Calculated properties

Zr5N2 (#15), (11-1) slab by DFT-r2SCAN -> E_surf 2.02 J/m^2
AgCuZnGeTe4 (#82), (101) slab by r²SCAN+rVV10 -> E_surf 0.48 J/m^2